DFT results

Compound & Space group & Case & Functional & WF [eV] \\
\hline
ordered Ta0.5Nb0.5P & No. 44 & (010) slab, t_film = 10.0 Å & PBE & 4.7 \\
PtSeTe & P3m1 & (11-20) surface, 5.9 Å film & PBE & 5.2 \\
Ir1 Pd1 & No. 166 & (10-11) slab, t_film = 7.1 Å & r²SCAN+SOC & 5.1 \\
L12 Pd3Fe & - & (111) slab, t_film = 11.0 Å & LDA & 5.4 \\